Calculated properties

| Crystal | Space group | System | Theory | Remark | Result |
|---|---|---|---|---|---|
| (010) WMoSiGe$_3$ surface | Cm | 4.9 Å thick film | DFT (PBEsol) | - | mean density of states in a window of roughly ±0.2 eV centred on E$_F$ 0.482 states/eV per atom |
| ScPdNiGa | F-43m | (110) surface, 4.3 Å film | DFT (PBEsol) | - | mean density of states in a window of roughly ±0.2 eV centred on E$_F$ 0.620 states/eV per atom |
| (001) MnIr$_4$ surface | I4/m | 7.6 Å thick film | BLYP | not the ground state | mean density of states in a window of roughly ±0.2 eV centred on E$_F$ 1.291 states/eV per atom; spin polarization near the Fermi level 10.24 %; largest local spin magnetic moment μ$_{spin}$ 3.862 μB |
| Rh2ZnB(110) surface | No. 63 | 11.2 Å slab | HISS | - | mean density of states in a window of roughly ±0.2 eV centred on E$_F$ 0.251 states/eV per atom |
| ordered Mg$_{0.8}$Zn$_{0.2}$In | P-1 | - | hybrid DFT (HSE06) | doubtful | mean density of states in a window of roughly ±0.2 eV centred on E$_F$ 0.320 states/eV per atom |
| Ti2Te2P | R-3m | - | rev-vdW-DF2 | - | mean density of states in a window of roughly ±0.2 eV centred on E$_F$ 0.463 states/eV per atom |
| HfTaSe2Te2 | Cm | - | DFT-LDA | - | mean density of states in a window of roughly ±0.2 eV centred on E$_F$ 0.438 states/eV per atom |
| (10-11) Bi surface | P6$_3$/mmc | 7.7 Å thick film | DFT (PBEsol) | doubtful | mean density of states in a window of roughly ±0.2 eV centred on E$_F$ 0.742 states/eV per atom |
| BaAsF | Cmcm | - | r2SCAN+D3(BJ) | doubtful | mean density of states in a window of roughly ±0.2 eV centred on E$_F$ 0.161 states/eV per atom |
| (11-20) AgCu surface | R-3m | 5.5 Å thick film | DFT (PBEsol) | - | mean density of states in a window of roughly ±0.2 eV centred on E$_F$ 0.357 states/eV per atom |
| YRhZn | - | (10-10) film, about 12 Å thick (on the ordered crystal's own axes), with Ir for the outermost Rh | HISS+SOC | - | mean density of states in a window of roughly ±0.2 eV centred on E$_F$ 0.279 states/eV per atom |
| (010) Sc$_3$Cu surface | Immm | 9.5 Å thick film | DFT-LDA | - | mean density of states in a window of roughly ±0.2 eV centred on E$_F$ 1.896 states/eV per atom |